H-covered Si(110), reaction Si3H8(g) + H* → SiH3* + Si2H6(g) (exchange with a surface group; the molecule's Si atom gives one of its own H atoms to the leaving group, and takes the surface's) at a surface Si atom, 1.25 nm² supercell by r2SCAN+rVV10 (remark: not checked against measurements) → energy barrier measured from the adsorbed state 1.78 eV, transition state energy with respect to the isolated reactants 1.47 eV, reverse activation barrier measured from the adsorbed final state 1.81 eV, overall reaction barrier, maximum energy rise from any state to a subsequent state, including product desorption 1.78 eV
OH-terminated α-cristobalite SiO2(101) (4.9 single silanols/nm²), etch step (*O)3SiF + HF(g) → (*O)2SiF2 + *OH (HF breaking the Si-O back bond, with a neighbouring group of the surface as the proton's relay), 1.63 nm² supercell by r2SCAN+rVV10 (remark: this method missed its lab check on barriers) → energy barrier from the adsorbed state 1.82 eV, TS energy relative to separated reactants 1.15 eV, activation barrier in the reverse direction 0.94 eV